When PtSeTe(010) surface (C2/m) (9.9 Å film) is calculated with DFT-HSE06, the calculated bandgap is 0.00 eV. We ran DFT-r2SCAN on CaAlGeO4F (C2/c) and found that its cell volume per atom is 11.4 A^3/atom. When In2K2AsP (P-1) is calculated with DFT (LDA) (remark: doubtful: it includes the strain energy of another functional's geometry), the ΔE_mix vs. C2/m KInP and C2/m KInAs is 1.094 meV/atom. We ran MS-PBEl on AlCoTi(001) surface (Cmcm) (10.0 Å film) (remark: doubtful: it includes the strain energy of another functional's geometry) and found that its surface energy is 2.16 J/m2. When the neutral Vac(Se) defect in SnSr2S3Se (Ama2) (28-atom cell) is calculated with DFT-HSE06, the maximum host-atom displacement Δr_max is 0.405 Å. We ran DFT-HSE06 on GaPt3Sc4(11-20) surface (R-3m) (4.6 Å film) and found that its WF is 3.64 eV. When Hf2CN4 (P-3m1) is calculated with DFT-r2SCAN, the hole effective mass (harmonic mean over directions) is 1.383 mₑ. When Cu3Pt3Co2 (R3m) is calculated with MACE-MPA-0 (machine-learned potential), the ΔEf is 0.08 eV atom⁻¹.